compound & space group & system & method & N(E) within ~0.4 eV of E$_F$ [states/eV per atom] & spin polarization ratio near the Fermi energy [%] & total spin moment m$_s$ of the cell [μ_B] & maximum local spin moment [μ_B] \\
\hline
Co$_3$Cu & P$\bar{6}$m2 & palladium at the copper position, 25% Pd & r²SCAN+rVV10 & 0.723 & -61.94 & 21.59 & 1.973 \\